A (001)-oriented surface of CuPtSb (Cmce) (12.9 Å thick film) was studied in DFT-r2SCAN, where its surface energy equals 1.30 J/m².

Within DFT-r2SCAN, a (10-10)-oriented surface of Ti6ZnTe2 (P-62m) (12.2 Å thick film) is found to have a surface energy of 1.38 J/m².

Within DFT-HSE06, a (100)-oriented surface of Ti2NiAs (P21/m) (9.3 Å thick film) (remark: doubtful: it includes the strain energy of another functional's geometry) is found to have a surface energy of 1.87 J/m².

A (010)-oriented surface of TiCo3Al2 (Cmmm) (12.2 Å thick film) was studied in DFT-PBEsol, where its surface energy equals 2.28 J/m².

A (100)-oriented surface of YCo2Si2 (I4/mmm) (9.6 Å thick film) was studied in DFT-r2SCAN, where its surface energy equals 2.34 J/m².

Within PET-OMat-S (machine-learned potential), a (010)-oriented surface of Ga3Al2P2Sb3 (Cm) (6.2 Å thick film) is found to have a surface energy of 0.57 J/m².

A (100)-oriented surface of TaRuCo2 (I4/mmm) (7.4 Å thick film) was studied in DFT-PBEsol, where its surface energy equals 3.22 J/m².

Within DFT (LDA), a (110)-oriented surface of ZrIrCuAl (F-43m) (4.4 Å thick film) (remark: doubtful: it includes the strain energy of another functional's geometry) is found to have a surface energy of 2.06 J/m².

The (100) surface of RhSn4 (P4/nbm) (12.6 Å film) was studied in DFT-r2SCAN, where its surface energy equals 0.91 J/m².

Within DFT-PBEsol, a (110)-oriented surface of CaY4Rh5 (P4/mmm) (7.2 Å thick film) is found to have a surface energy of 1.45 J/m².

A (11-20)-oriented surface of Zr4Sn2CN (P-3m1) (6.6 Å thick film) was studied in DFT-PBEsol, where its surface energy equals 1.95 J/m².

Within r2SCAN+SOC, a (100)-oriented surface of GaAl2As3 (Pmn21) (6.0 Å thick film) (remark: doubtful: it includes the strain energy of another functional's geometry) is found to have a surface energy of 0.86 J/m².

The (100) surface of Y3InS (Cmcm) (5.8 Å film) was studied in DFT-HSE06 (remark: doubtful: it includes the strain energy of another functional's geometry), where its surface energy equals 1.18 J/m².

Within DFT-r2SCAN, a (001)-oriented surface of Ni8Te (I4/mmm) (3.6 Å thick film) is found to have a surface energy of 1.81 J/m².

Within PET-MAD-S 1.6 (machine-learned potential), a (100)-oriented surface of W7Ag (Cmmm) (6.3 Å thick film) is found to have a surface energy of 3.53 J/m².

The (100) surface of La2Cu2O5 (C2/m) (6.1 Å film) was studied in DFT-r2SCAN, where its surface energy equals 0.64 J/m².

Within HSE03, a (001)-oriented surface of YNiGe2 (Cmcm) (6.2 Å thick film) (remark: doubtful: it includes the strain energy of another functional's geometry) is found to have a surface energy of 1.22 J/m².

Within DFT-HSE06, a (110)-oriented surface of TiTaW2 (F-43m) (4.5 Å thick film) (remark: doubtful: it includes the strain energy of another functional's geometry) is found to have a surface energy of 2.80 J/m².

Within DFT-r2SCAN, the (001) surface of Ta2AlO6 (P42/mnm) (8.9 Å film) is found to have a surface energy of 2.30 J/m².

A (010)-oriented surface of CoCu5Al4 (C2/m) (7.9 Å thick film) was studied in DFT-r2SCAN, where its surface energy equals 1.49 J/m².

Within DFT-PBEsol, a (10-10)-oriented surface of La3CoGa3Ge2 (P-62m) (12.4 Å thick film) is found to have a surface energy of 0.97 J/m².

Within PBEsol+U, a (100)-oriented surface of VAlO3 (P21/m) (4.9 Å thick film) (remark: not the ground state; doubtful: it includes the strain energy of another functional's geometry) is found to have a surface energy of 1.78 J/m².

The (11-20) surface of Nb2CSb (R-3m) (11.4 Å film) was studied in DFT-PBEsol, where its surface energy equals 2.13 J/m².

A (10-11)-oriented surface of AlB2-type TiB2 (P6/mmm) (8.1 Å thick film) was studied in HSE12s (remark: doubtful: it includes the strain energy of another functional's geometry), where its surface energy equals 3.43 J/m².

A (100)-oriented surface of WAl (P4/nmm) (13.0 Å thick film) was studied in DFT-HSE06 (remark: doubtful: it includes the strain energy of another functional's geometry), where its surface energy equals 2.95 J/m².

A (11-20)-oriented surface of Y3C2 (P-3m1) (7.2 Å thick film) was studied in DFT-r2SCAN, where its surface energy equals 1.47 J/m².

Within SevenNet-0 (machine-learned potential), a (100)-oriented surface of WCo2Ni (I-4m2) (5.3 Å thick film) is found to have a surface energy of 3.06 J/m².

Within MACE-MPA-0 (machine-learned potential), a (100)-oriented surface of CuNb2O6 (P-1) (3.6 Å thick film) (remark: not the ground state) is found to have a surface energy of 0.54 J/m².

A (11-20)-oriented surface of CuGe (P63/mmc) (11.3 Å thick film) was studied in mBEEF (remark: doubtful: it includes the strain energy of another functional's geometry), where its surface energy equals 0.99 J/m².

Within DFT-r2SCAN, a (100)-oriented surface of Ti4Nb4Ir (I4/mmm) (9.6 Å thick film) is found to have a surface energy of 2.01 J/m².

A (010)-oriented surface of Mg2TaN3 (C2/m) (13.9 Å thick film) was studied in DFT-PBEsol, where its surface energy equals 3.21 J/m².

The (100) surface of In3GaAl2N6 (C2) (14.9 Å film) was studied in DFT-PBEsol, where its surface energy equals 1.84 J/m².